DFT results

Compound	Symmetry	System	Theory	Adsorption energy of intact NH3 (r²SCAN) [eV]
Sr2Ag2Al	Immm	(110) surface	r2SCAN meta-GGA	-0.74